Calculated properties

Formula	Symmetry	Case	Theory	Remark	Result
GaAs	F-43m, No. 216	N on As's site at the Ga core of the perfect 60° dislocation, Burgers vector 1/2⟨110⟩, line along ⟨110⟩, glide plane (111), core structure: glide set, with a 5/7 ring and a single period, one defect per 16.0 Å of line	DFT (r2SCAN)	this method missed its lab check in Si	defect–dislocation binding energy for q = 0, positive for attraction 0.99 eV
SiC	F-43m, No. 216	Nb dopant on the Si sublattice at the C-core Lomer dislocation (pure edge), Burgers vector 1/2⟨110⟩, line along ⟨110⟩, glide plane (001), core structure: 5/7 ring, one defect per 12.3 Å of line	DFT (r2SCAN)	this method missed its lab check in Si; the crystal between the cell's cores is strongly sheared	defect–dislocation binding energy for q = +1, positive for attraction 1.35 eV
Si	Fd-3m, No. 227	Si-site Te at a full 60° dislocation, Burgers vector 1/2⟨110⟩, line along ⟨110⟩, glide plane (111), core structure: glide set, with a 5/7 ring and its core atoms paired along the line, one defect per 15.4 Å of line	dielectric-dependent r2SCAN hybrid on r2SCAN geometries	the same calculation in r2SCAN missed its lab check	defect–dislocation binding energy at midgap E$_{F}$, q = +1 at the core and q = +2 in the bulk, positive for attraction 0.94 eV